Relaxed structures from a DFT study of the reaction AlH(CH3)2* → AlH(CH3)* + CH3* on Al-terminated RuAl(100) precovered with 6.5 CH3 per nm²

They can include metastable forms and reference structures, such as a clean host or a free molecule. Learned potentials proposed many of the starting structures, and made any amorphous part.

A slab (Al48C7H21Ru36), relaxed in rev-vdW-DF2 with the first 48 atoms held:
112
Lattice="10.7907 0 0 -4.1503 9.9606 0 0 0 25" pbc="T T F"
Al 0 0 6
Al 4.15 0.83 6
Al 8.3 1.66 6
Al 1.66 2.49 6
Al 5.81 3.32 6
Al -0.83 4.15 6
Al 3.32 4.98 6
Al 7.471 5.81 6
Al 0.83 6.64 6
Al 4.98 7.471 6
Al -1.66 8.3 6
Al 2.49 9.131 6
Ru 2.075 0.415 7.496
Ru 6.225 1.245 7.496
Ru -0.415 2.075 7.496
Ru 3.735 2.905 7.496
Ru 7.886 3.735 7.496
Ru 1.245 4.565 7.496
Ru 5.395 5.395 7.496
Ru -1.245 6.225 7.496
Ru 2.905 7.056 7.496
Ru 7.055 7.886 7.496
Ru 0.415 8.716 7.496
Ru 4.565 9.546 7.496
Al 0 0 8.993
Al 4.15 0.83 8.993
Al 8.3 1.66 8.993
Al 1.66 2.49 8.993
Al 5.81 3.32 8.993
Al -0.83 4.15 8.993
Al 3.32 4.98 8.993
Al 7.471 5.81 8.993
Al 0.83 6.64 8.993
Al 4.98 7.471 8.993
Al -1.66 8.3 8.993
Al 2.49 9.131 8.993
Ru 2.075 0.415 10.489
Ru 6.225 1.245 10.489
Ru -0.415 2.075 10.489
Ru 3.735 2.905 10.489
Ru 7.886 3.735 10.489
Ru 1.245 4.565 10.489
Ru 5.395 5.395 10.489
Ru -1.245 6.225 10.489
Ru 2.905 7.056 10.489
Ru 7.055 7.886 10.489
Ru 0.415 8.716 10.489
Ru 4.565 9.546 10.489
Al 0.012 0.016 11.99
Al 4.139 0.813 11.985
Al 8.291 1.648 11.962
Al 1.659 2.49 11.974
Al 5.823 3.336 11.963
Al -0.82 4.166 11.987
Al 3.311 4.963 11.989
Al 7.473 5.831 11.986
Al 0.841 6.66 11.999
Al 4.982 7.468 11.986
Al -1.674 8.281 12.001
Al 2.486 9.11 11.982
Ru 6.194 1.235 13.495
Ru -0.428 2.094 13.48
Ru 3.75 2.883 13.474
Ru 7.92 3.747 13.5
Ru 1.23 4.617 13.546
Ru 5.352 5.424 13.53
Ru -1.188 6.224 13.547
Ru 2.933 6.993 13.53
Ru 7.026 7.946 13.534
Ru 0.359 8.719 13.54
Ru 4.605 9.517 13.518
Ru 2.09 0.366 13.551
Al 8.285 1.638 14.735
Al 1.66 2.492 14.714
Al 5.828 3.341 14.737
Al 7.469 5.842 14.73
Al 2.491 9.099 14.723
Al 0.007 0.086 15.086
Al 4.143 0.834 15.088
Al -0.815 4.147 15.092
Al 3.303 4.881 15.084
Al 0.884 6.704 15.102
Al 4.976 7.472 15.104
Al -1.711 8.245 15.102
C -0.077 0.491 17.047
C 3.314 4.408 17.035
C 4.331 0.961 17.074
C -0.947 4.039 17.082
C 1.142 7.022 17.059
C 4.923 7.488 17.099
C -1.943 7.986 17.069
H 2.833 3.425 17.188
H 9.719 0.889 17.321
H 0.651 1.279 17.315
H 2.212 7.16 17.275
H -3.01 7.843 17.29
H 4.92 1.85 17.358
H 9.202 3.198 17.395
H 4.343 4.305 17.422
H -1.414 7.088 17.413
H 0.624 7.939 17.371
H 4.856 0.084 17.487
H -1.387 4.954 17.511
H 4.258 6.71 17.493
H 5.914 7.307 17.545
H 4.57 8.457 17.49
H 3.366 1.035 17.602
H 0.032 3.892 17.569
H 2.79 5.121 17.685
H 0.778 6.207 17.704
H -1.596 8.831 17.684
H 6.757 9.597 17.707
